Calculated properties

crystal & symmetry & method & bulk modulus [GPa] \\
\hline
TaVC & P3m1, no. 156 & r2SCAN & 250 \\
PbZn$_6$Ga$_8$Se$_{20}$ & I$\bar{4}$, no. 82 & r2SCAN+rVV10 & 46 \\
ErCuO2 & P63/mmc & r2SCAN & 137 \\
Li10Be3O8 & P2/c & r2SCAN & 86 \\
Na$_2$ScHf$_2$As$_3$S$_2$ & I4/mmm, no. 139 & r2SCAN+rVV10 & 74 \\
Hf$_3$ZrSi$_4$O$_{16}$ & P$\bar{4}$m2, no. 115 & r2SCAN & 235 \\
Ca$_3$YbLu$_2$Nb$_2$O$_{12}$ & P1, no. 1 & r2SCAN & 160 \\
Na$_2$DyTcO$_6$ & P2$_1$/c, no. 14 & r2SCAN & 97 \\
KCu$_4$S$_3$ & P4/mmm, no. 123 & r2SCAN & 53 \\
NaAgAl2O4 & P-3m1 & r2SCAN+rVV10 & 164 \\
calcium-ferrite-type CaGa$_2$O$_4$ & - & r2SCAN & 190 \\
NaNbTe2 & P63/mmc & r2SCAN & 50 \\